DFT results

In(OH)$_2$(H$_2$O)–SbH$_2$ + H$_3$O⁺(aq) (In–Sb acid hydrolysis, InSb cluster model), with 3 extra water molecules treated explicitly, 1 mol L⁻¹ etchant, via hydrolysis / B3LYP-D4/C-PCM (remark: this method missed its lab check; the metal has fewer neighbors than in many solids, so may react far more easily than its film; the metal may hold too few waters; ωB97M-V's barriers on metals are below measured ones) / Gibbs energy rise at 25 °C (between the two points that set ωB97M-V's barrier): 131.5 kJ/mol
Ga in place of one Cu atom in the top plane of the Cu(110) surface / rev-vdW-DF2 (remark: this method missed its lab check on pure metals) / substitution energy (Ga taken from gaseous GaH3 minus 3/2 H2, Cu returned to solid Cu): -2.32 eV / segregation energy (from the like site 3.7 Å deep, negative if this site is favored): -0.48 eV
dried amorphous SiO$_2$ surface exposing strained Si sites (free OH density 1.4 nm⁻²), reaction O-H* + SiHCl3 → O-SiHCl2* + HCl, supercell area 1.45 nm², p$_{gas}$ = 10 Pa / transition-state theory on optB88-vdW//r2SCAN+rVV10 (remark: r2SCAN+rVV10 missed its lab check on sticking probabilities; a higher saddle may lie on the way; one patch of a glass that a learned potential made; the slab has a lower form; with estimated vibrations) / log10 of the net rate per site in s⁻¹, ignoring competing reactions (150 °C): -4.0 / log10 of the net rate per site in s⁻¹, ignoring competing reactions (250 °C): -3.3 / log10 of the net rate per site in s⁻¹, ignoring competing reactions (350 °C): -2.8 / log10 of the net rate per site in s⁻¹, ignoring competing reactions (450 °C): -2.5
amorphous In-Ga-Zn oxide (In:Ga:Zn = 1:1:4), Zn atom (bonded to 4 O; 3.62 Å from the defect) at interstitial H (charge +1; as a hydroxyl; nearest metals Zn at 2.5 Å, In at 2.6 Å, Ga at 2.7 Å, In at 2.8 Å and Zn at 2.9 Å) / HSE06 on r2SCAN geometries (remark: such values missed their lab check; a learned potential made the glass) / quadrupole coupling C_Q of ⁶⁷Zn: 25.7 MHz
gas-phase ion-pair formation e⁻ + Sn(allyl)Cl3 → SnCl3⁻ + allyl⁺ + e⁻ / PBE0-D3(BJ)//ωB97X-D3(BJ) (remark: not checked against measurements) / thermochemical threshold energy at 0 K: 6.30 eV
molybdenum (space group Im-3m), hop of a single Rh impurity into an adjacent Mo vacancy, hop length 2.73 Å, hop vector (0.5, 0.5, 0.5) in units of the lattice vectors a, b, c / RPBE + a wind-force scattering model (remark: the same calculation in r2SCAN missed its lab check; its sign is often wrong in transition metals) / electron-wind coefficient K, the wind's effective charge times the resistivity (negative if pushed along the electron flow) (current along the jump): -213 μΩ cm
the gas-phase dissociation RhCp(CO)(NCMe) → RhCp(CO) + MeCN, NCMe: acetonitrile / PBE0-D3(BJ)//ωB97X-D3(BJ) (remark: not checked against measurements; a ground state's spin is unsure) / bond dissociation energy at 0 K: 1.41 eV
substitutional Cl at a top-layer Al site of the Al/Co-terminated CoAl(110) surface, optimized geometry has Cl off its nominal site / rev-vdW-DF2 (remark: this method missed its lab check on pure metals) / substitution energy (Cl taken from gaseous HCl minus ½ H2, Al returned to solid Al): 1.31 eV / segregation energy (from the like site 4.1 Å deep, negative if this site is favored): -3.98 eV
gallium zinc oxide (amorphous, 1 Ga per 5 Zn), Ga atom (neighbours O at 1.83, 1.84 and 1.89 Å; nearest metal Zn at 2.96 Å; 1.78 Å from the defect) with the most spin in its sphere at an O vacancy (charge +1; the missing O was bonded to 1 Ga and 2 Zn; nearest metals Ga at 1.8 Å, Zn at 1.9 Å, Zn at 2.6 Å, Zn at 2.8 Å and Zn at 2.9 Å) / HSE06 on r2SCAN geometries (remark: not checked against measurements; a learned potential made the glass; this method's Ga and In couplings were 30 to 70% too small in two measured radicals; the isotropic part lacks core polarization; this form is never the stable one in HSE06) / isotropic ⁶⁹Ga hyperfine coupling: 1762 MHz / principal ⁶⁹Ga hyperfine value (smallest in size): 1693 MHz / principal ⁶⁹Ga hyperfine value (middle in size): 1694 MHz / principal ⁶⁹Ga hyperfine value (largest in size): 1899 MHz
indium zinc oxide (amorphous, 1 In per 1 Zn), O atom (bonded to 2 In and 2 Zn; 2.90 Å from the defect) (the lower in coupling of 2 such) at an O vacancy holding two H (charge 0; as two H on metals; the missing O was bonded to 4 In; nearest metals In at 2.1 Å, In at 2.1 Å, In at 2.3 Å, In at 2.5 Å and In at 3.5 Å) / HSE06 on r2SCAN geometries (remark: such values missed their lab check; a learned potential made the glass; includes a lasting rearrangement of the glass) / quadrupole coupling C_Q of ¹⁷O: -1.85 MHz
amorphous In-Ga-Zn-O (In:Ga:Zn = 5:1:3), O atom (bonded to 4 In; 3.26 Å from the defect) at an O vacancy holding one H (charge +1; as H on metal; the missing O was bonded to 2 In, 1 Ga and 1 Zn; nearest metals Ga at 2.0 Å, In at 2.3 Å, In at 2.5 Å, Zn at 2.5 Å and In at 3.4 Å) / LAK on r2SCAN geometries (remark: such values missed their lab check; a learned potential made the glass; the sign means little, as η is near 1) / quadrupole coupling C_Q of ¹⁷O: -1.73 MHz
clean (010)-oriented NiSi surface (Pnma convention, b shorter than a and c), reacted SiHCl3 (split into Cl2HSi (on Ni and Si) and Cl (on Si)), adsorbed at an areal density of 0.89/nm² / r2SCAN on r2SCAN+rVV10 geometries (remark: the thin slab distorts; the surface is metastable, as it has a lower form; other products may be lower) / work function with the adsorbate: 4.82 eV
atomic H adsorbed on bare hexagonal La2O3(0001), areal density of adsorbates: 0.83 nm⁻² / RPBE-D3//r2SCAN+rVV10 (remark: not checked against measurements) / adsorption energy (negative if bound): -0.65 eV / adsorption energy (against half a free H2 molecule): 1.64 eV
substitutional H on an O site (H_O) in low-density amorphous InGaZnO$_4$ (5.24 g/cm³), mean over 5 sites with 1 In + 1 Ga + 1 Zn around the site, Fermi level at the conduction band minimum, against ½O2 and ½H2 / HSE06 (remark: a learned potential made the glass; not checked against measurements; some of its traps are shallow in r2SCAN, and may ionise in a larger cell) / formation energy (charge -1): 3.98 eV
tetragonal (P42/nmc) ZrO2 with N on 3.12% of the anion sites and H on 3.12% of the anion sites, variable-cell relaxation to zero stress, Zr$_{32}$O$_{60}$N$_2$H$_2$ supercell / r2SCAN+rVV10 (remark: not checked against measurements) / calculated band gap (counting any defect levels): 3.87 eV
gas-phase dissociative ionization e⁻ + BiMe3 → BiMe2⁺ + CH3 + 2 e⁻ / CCSD(T)//ωB97X-D3(BJ) (remark: not checked against measurements) / thermochemical threshold energy at 0 K: 9.28 eV
amorphous In-Ga-Zn-O (In:Ga:Zn = 2:1:1), In atom (bonded to 5 O at 2.03 to 2.38 Å), pristine, quenched model 1 / LAK on r2SCAN geometries (remark: such values missed their lab check, which had only other elements; a learned potential made the glass) / quadrupole coupling C_Q of ¹¹⁵In: -230 MHz
diamond cubic elemental silicon (space group Fd-3m), hafnium interstitial (Hf$_\text{i}$), μ$_{tot}$(q = +1) = 3 μB, μ$_{tot}$(q = 0) = 2 μB / r²SCAN (remark: the spin is unsure; such barriers missed their lab check, and real ones can be far lower) / Marcus capture barrier (electron capture at charge +1): 0.14 eV / classical capture barrier from the configuration-coordinate curves (hole capture at charge 0): 1.13 eV / Marcus capture barrier (hole capture at charge 0): 1.54 eV
tetragonal ZrO$_2$:La,Nb (P42/nmc, 12.5% La and 12.5% Nb relative to all cations), 0 GPa, Zr$_{24}$La$_4$Nb$_4$O$_{64}$ quasirandom supercell, single configuration / HSE06 on r2SCAN+rVV10 geometries (remark: the same calculation in r2SCAN+rVV10 missed its lab check; the polar phase is strongly distorted) / energy relative to the polar Pca21 phase: -33.6 meV per formula unit
amorphous In-Ga-Zn-O (In:Ga:Zn = 1:1:2), In atom (neighbours O at 2.07, 2.11 and 2.17 Å; nearest metal Zn at 2.95 Å; 1.64 Å from the defect) with the most spin in its sphere at an O vacancy (charge +1; the missing O was bonded to 1 In, 1 Ga and 2 Zn; nearest metals In at 1.6 Å, Zn at 2.3 Å, Zn at 2.5 Å, Ga at 2.7 Å and Zn at 3.5 Å) / LAK on r2SCAN geometries (remark: a learned potential made the glass; this form is never the stable one in HSE06) / net s spin on the atom (in its PAW sphere): 0.172 electrons / net p spin on the atom (in its PAW sphere): 0.119 electrons / net d spin on the atom (in its PAW sphere): -0.012 electrons
indium zinc oxide (amorphous, 1 In per 2 Zn), In atom (bonded to 6 O; 3.59 Å from the defect) at an O vacancy holding two H (charge +2; as one H on metal and a hydroxyl; the missing O was bonded to 2 In and 2 Zn; nearest metals Zn at 2.0 Å, In at 2.1 Å, In at 2.6 Å, Zn at 3.0 Å and Zn at 3.0 Å) / HSE06 on r2SCAN geometries (remark: such values missed their lab check, which had only other elements; a learned potential made the glass) / quadrupole coupling C_Q of ¹¹⁵In: 124 MHz
C54 titanium disilicide, carbon diffusing interstitially, path: the lowest for long-range travel along one line / GGA-PBEsol (remark: a rival form or path lies close; not checked against measurements) / lowest principal value of the saddle's elastic dipole less the ground state's orientation average (positive if it expands the crystal): -13.4 eV / middle principal value of the saddle's elastic dipole less the ground state's orientation average (positive if it expands the crystal): 6.1 eV / highest principal value of the saddle's elastic dipole less the ground state's orientation average (positive if it expands the crystal): 17.7 eV
an O vacancy near the interface of Si4O5N2 on Si(001), 0.3 Å into the amorphous Si4O5N2 from interface 1, total charge 0, reaction: Si-Si + HCl → Si-Cl + H-Si / HISS (remark: one path at one site in one model; not checked against measurements) / energy of the initial state relative to the neutral site alone and HCl in the gas: -0.03 eV / energy of the transition state relative to the neutral site alone and HCl in the gas: 1.83 eV / energy of the final state relative to the neutral site alone and HCl in the gas: -0.12 eV
free pair of neutral phosphorus and silver atoms, vs. E$_{cm}$, classical scattering on the repulsive part of V(r), lowest state found / scalar-relativistic r2SCAN (remark: not checked against measurements) / momentum-transfer cross section (at 100 eV): 3.70 Å² / momentum-transfer cross section (at 300 eV): 2.33 Å² / momentum-transfer cross section (at 1000 eV): 1.21 Å² / momentum-transfer cross section (at 3000 eV): 0.583 Å²